| compound | space group | functional | result |
|---|---|---|---|
| YGaTeO6 | P-31c | HSE06 | calculated energy gap 5.3 eV |
| Zr3SiO8 | I-42m | r2SCAN | density 5.53 g/cm³; energy above the convex hull of competing phases 47 meV per atom; atomisation energy per atom 7.24 eV per atom |
| RbNa(OH)2 | #140 | r²SCAN+rVV10 | shear modulus G 17 GPa; elastic modulus 44 GPa |
| Pd2S3 | Pmmn | r2SCAN | net magnetization 0.0 Bohr magnetons per atom |